Formula & Space group & Case & Theory & Remark & Result \\
\hline
vanadium(III) oxybromide & - & 2D sheet & HSEsol & - & net magnetization 0.67 μ_B/atom \\
trigonal SrAl₂Si₂ & P3̄m1 & Si-site In, 1 in 12 & r2SCAN meta-GGA & - & density of states within about 0.4 eV of the Fermi energy 0.175 states/eV per atom \\
monoclinic ordered Al₁.₅Ga₀.₅O₃ & Cm & neutral Al vacancy (site 1 of 3), 30-atom cell, from the pure elements & r²SCAN+D3(BJ)-ATM & doubtful: it includes the strain energy of another functional's geometry & defect formation energy 13.35 eV \\
Ni2InSb & Pmn21 & (100) surface, 3.8 Å film & PET-OMat-S (machine-learned potential) & - & surface energy 0.78 J m-2 \\